DFT results

Crystal; Space group; System; Theory; Result
Au2Ni6La4SiGe7; I-42m; -; r2SCAN meta-GGA; "density of states within about 0.4 eV of the Fermi energy 0.530 states/eV per atom; Voigt–Reuss–Hill shear modulus 56.23 GPa; Hill Young's modulus EH 145.7 GPa; C11 166.0 GPa; C12 90.44 GPa; C13 93.13 GPa"
PtPdB; Cm; -; r2SCAN meta-GGA; "density of states within about 0.4 eV of the Fermi energy 0.250 states/eV per atom; energy per atom referenced to the Pmn21 atomic arrangement 2.403 meV/atom"
Ag2Cu2Rh3; Cmcm; -; DFT-LDA; "density of states within about 0.4 eV of the Fermi energy 0.973 states/eV per atom; maximum spin magnetic moment on a single atom 0.001 Bohr magnetons"
Ta4VW; Pmma; -; r2SCAN meta-GGA; "density of states within about 0.4 eV of the Fermi energy 1.177 states/eV per atom; energy per atom referenced to the Pmmm atomic arrangement -4.224 meV/atom"
AlAuSc; P-62c; (10-10) biaxial strain, ε = +1.6%; HSE06 hybrid DFT; "density of states within about 0.4 eV of the Fermi energy 0.358 states/eV per atom; average of the two in-plane principal stresses (tension taken as positive) 2.909 GPa"
Ti8AgNiPt2; P2/m; -; r2SCAN meta-GGA; density of states within about 0.4 eV of the Fermi energy 1.174 states/eV per atom
Ge6Si5C3; Cm; at 4 GPa; GFN1-xTB (tight binding); density of states within about 0.4 eV of the Fermi energy 0.091 states/eV per atom
ZrNbTi2V2Ru2; P-4m2; -; HSEsol; "density of states within about 0.4 eV of the Fermi energy 0.526 states/eV per atom; maximum spin magnetic moment on a single atom 2.278 Bohr magnetons"
Ge4S5Te3; P3m1; -; HSE06+D3(BJ); density of states within about 0.4 eV of the Fermi energy 0.312 states/eV per atom
Ta8SeS3; I4mm; at 3 GPa; DFT-LDA; density of states within about 0.4 eV of the Fermi energy 0.505 states/eV per atom
NbW2Mo8; C2/m; +2.4% biaxial strain in the (001) plane; DFT-LDA; density of states within about 0.4 eV of the Fermi energy 0.603 states/eV per atom
RhMnAsO; Pmmn; udud magnetic order; GAM; "density of states within about 0.4 eV of the Fermi energy 0.227 states/eV per atom; maximum spin magnetic moment on a single atom 4.331 Bohr magnetons; energy relative to the ferromagnetically initialized state -18.35 meV per Mn atom"
InNiSr; Pnma; using the SrPtIn cell parameters; r2SCAN meta-GGA; density of states within about 0.4 eV of the Fermi energy 0.676 states/eV per atom
Nb3TiS8; P-3m1; (0001) biaxial strain, ε = -2%; optB88-vdW; density of states within about 0.4 eV of the Fermi energy 0.479 states/eV per atom
Ru4CoIr7; C2; -3.6% uniaxial strain along [010]; HSE06 hybrid DFT; "density of states within about 0.4 eV of the Fermi energy 0.686 states/eV per atom; E_strained − E_unstrained 40.25 meV/atom; uniaxial tensile stress (negative in compression) -27.72 GPa"
GaAuCa; Pnma; under +3.6% shear between [001] and [100]; optPBE-vdW; density of states within about 0.4 eV of the Fermi energy 0.501 states/eV per atom